Computed values

* K2Te5 (C2/m): PET-OMAD-S (machine-learned potential) shear modulus (Hill average) 8.88 GPa, Young's modulus (Hill average) 23.13 GPa, Poisson's ratio (Hill average) 0.302, longitudinal speed of sound in a polycrystal 2.564 km/s, transverse speed of sound in a polycrystal 1.366 km/s, elastic Debye temperature 138.0 K
* MgAl₂Se₄ (Cccm): BLYP mean electron effective mass 0.16 m_e
* GaAl5P6 (Pmm2): DD-PBE0 calculated smallest direct gap 2.203 eV
* rhombohedral indium monoselenide: DD-RSH-CAM calculated smallest direct gap 1.504 eV; vs measured: smallest direct gap = 1.35 eV (rhombohedral)
* Hf₂NbIn (P4/mmm): PBEsol elastic constant C33 139.9 GPa, elastic constant C44 78.00 GPa, Drude plasma energy (mean over directions) 4.571 eV, Drude plasma energy (in the basal plane) 5.150 eV, resistivity times mean free path, ρλ (mean over directions) 10.61 10⁻¹⁶ Ω m², resistivity times mean free path, ρλ (in the basal plane) 8.497 10⁻¹⁶ Ω m²
* KNa2Ag3SbP (R3m): HISS volume 26 Å³/atom
* RbSnSb (R3m): HSE06 calculated band gap 0.7 eV
* chalcopyrite zinc tin nitride, under 5 GPa pressure: PBEsol lowest optical phonon at the zone centre (negative if imaginary) 135.0 cm⁻¹
* W3Te (Pm-3n): r2SCAN density of states within about 0.2 eV of the Fermi level 0.596 states/eV per atom
* MgCdZnS₃ (P3m1), (0001) plane strained biaxially by -2.4%: HSE06 calculated smallest direct gap 2.677 eV
* Al3NPAs (Imm2): LDA calculated smallest direct gap 0.460 eV
* Hg₃Zn₃S₅Se (P3m1): PBEsol (remark: doubtful) mean lattice thermal conductivity at 300 K 1.894 W/(m K), lattice thermal conductivity across the c axis at 300 K 2.265 W/(m K), mean lattice thermal conductivity at 300 K with a single isotope of each element 1.920 W/(m K)
* Nb2ZnC (P63/mmc), -1% biaxial strain in the (10-10) plane: SCAN+rVV10 calculated band gap 0.0 eV
* PtAg₅ (Cmmm): r2SCAN density of states within about 0.2 eV of the Fermi level 0.250 states/eV per atom, shear modulus (Hill average) 36.06 GPa, Young's modulus (Hill average) 98.53 GPa, Poisson's ratio (Hill average) 0.366, longitudinal speed of sound in a polycrystal 3.763 km/s, transverse speed of sound in a polycrystal 1.728 km/s
* KBrF₂ (R3̄m): r2SCAN lowest optical phonon at the zone centre (negative if imaginary) 99.50 cm⁻¹
* Ag₂HgGeS₄ (I4̄2m): HSE06 calculated band gap 1.3 eV
* SrMg2N2 (P-3m1), -1.5% uniaxial strain along [1-100]: OFR2 volume 14 Å³/atom
* Mg₂Zn₃SSe₄ (R3m): LDA volume 22 Å³/atom
* CsRbNaIrCl6 (F-43m): r2SCAN static dielectric constant 7
* Ti₂GaC (R3m): PET-OMat-S (machine-learned potential) shear modulus (Hill average) 89.64 GPa, Young's modulus (Hill average) 219.5 GPa, elastic constant C11 270.8 GPa, elastic constant C12 70.17 GPa, elastic constant C13 68.74 GPa, elastic constant C33 239.2 GPa
* Ba2TaSnO6 (P4/mmm), at 12 GPa: LDA density of states within about 0.2 eV of the Fermi level 0.284 states/eV per atom
* Ta₃Cr₅ (P4/mmm): r2SCAN volume 14 Å³/atom
* Li₄SO₃H₄ (Pm): LDA (remark: doubtful: it includes the strain energy of another functional's geometry) formation energy -1.5 eV/atom
* CsNS₃ (R3m): PET-MAD-S 1.6 (machine-learned potential) lowest optical phonon at the zone centre (negative if imaginary) 58.41 cm⁻¹